Simulation summary

[HSE] β-Si₃N₄, C(Si)–C(Si) complex, charge -1, spin 1/2, about C1 symmetry (remark: this charge is never the stable one): net unpaired spin on all carbon atoms combined = 0.68 electrons, net unpaired spin on all nitrogen atoms combined = 0.20 electrons, net unpaired spin on all silicon atoms combined = 0.12 electrons
[r2SCAN on HSE06 geometries] 4H-SiC, Cl(C)–V(Si) complex, 4H polytype, charge 0, spin 1/2, on the hexagonal site of C and the quasi-cubic site of Si, about C1 symmetry: net unpaired spin on all carbon atoms combined = 0.96 electrons, net unpaired spin on all chlorine atoms combined = 0.01 electrons, net unpaired spin on all silicon atoms combined = 0.03 electrons
[PBEsol on HSE06 geometries] rock-salt MgO, C(O) defect, charge -1, spin 1/2, about D3d symmetry: net unpaired spin on all carbon atoms combined = 0.67 electrons, net unpaired spin on all magnesium atoms combined = 0.17 electrons, net unpaired spin on all oxygen atoms combined = 0.16 electrons
[DD-PBE0 on HSE06 geometries] C (space group Fd-3m), F(C) defect, charge -2, spin 1/2, about Cs symmetry: net unpaired spin on all carbon atoms combined = 0.93 electrons, net unpaired spin on all fluorine atoms combined = 0.07 electrons
[DD-PBE0 on HSE06 geometries] quartz (SiO₂) (space group P3₂21), C(Si)–F(O) complex, charge 0, spin 1/2, about C1 symmetry: net unpaired spin on all carbon atoms combined = 0.69 electrons, net unpaired spin on all fluorine atoms combined = 0.00 electrons, net unpaired spin on all oxygen atoms combined = 0.29 electrons, net unpaired spin on all silicon atoms combined = 0.02 electrons
[PBEsol on HSE06 geometries] diamond cubic Si (space group Fd-3m), Ge on Si's site next to interstitial C, charge +1, spin 1/2, about Cs symmetry (remark: sensitive to the k-mesh): net unpaired spin on all carbon atoms combined = 0.19 electrons, net unpaired spin on all germanium atoms combined = 0.00 electrons, net unpaired spin on all silicon atoms combined = 0.81 electrons
[PBEsol on HSE06 geometries] monoclinic ZrO2 (space group P21/c), C on O's site, charge +3, spin 1/2, on the O site with 3 Zr at a mean 2.09 Å, about C1 symmetry: net unpaired spin on all carbon atoms combined = 0.46 electrons, net unpaired spin on all oxygen atoms combined = 0.32 electrons, net unpaired spin on all zirconium atoms combined = 0.22 electrons
[PBEsol on HSE06 geometries] hexagonal La2O3 (space group P-3m1), C on O's site, charge -1, spin 1/2, on the O site with 6 La at a mean 2.73 Å, about D3d symmetry: net unpaired spin on all carbon atoms combined = 0.76 electrons, net unpaired spin on all lanthanum atoms combined = 0.14 electrons, net unpaired spin on all oxygen atoms combined = 0.09 electrons
[DD-PBE0 on HSE06 geometries] HfO2 (space group Pca21), C on O's site, charge +3, spin 1/2, on the O site with 4 Hf at a mean 2.18 Å, about C1 symmetry (remark: the electron may be partly the host's own): net unpaired spin on all carbon atoms combined = 0.57 electrons, net unpaired spin on all hafnium atoms combined = 0.16 electrons, net unpaired spin on all oxygen atoms combined = 0.27 electrons
[HSE] β-Ga2O3 (space group C2/m), C on O's site next to interstitial H, charge 0, spin 1/2, on the O site with 3 Ga at a mean 1.91 Å, about Cs symmetry (remark: this charge is never the stable one): net unpaired spin on all carbon atoms combined = 0.62 electrons, net unpaired spin on all gallium atoms combined = 0.11 electrons, net unpaired spin on all hydrogen atoms combined = 0.05 electrons, net unpaired spin on all oxygen atoms combined = 0.22 electrons